compound	case	functional	remark	energy relative to the Pm-3m structure [meV/atom]
cubic lead titanium oxide	Pmmm initial structure	AM05	doubtful: it includes the strain energy of another functional's geometry	-0.01